[r2SCAN+rVV10] C24H32CuN4O6 (P-1), (111) surface, ending in H over half a plane of H, C (out of CH), C (out of CH), H, half a plane of C, C, H, H (out of CH), H (out of CH), C, CO, half a plane of H and C2H3ON, from the bulk band edges: E_vac − E_VBM = 5.42 eV
[HSE06] SrBiTaO6 (P-31c), (10-10) surface, ending in Bi (out of BiTa) over half a plane of O, half a plane of O, Ta (out of BiTa) and Sr2O4, from the bulk band edges: E_vac − E_VBM = 6.94 eV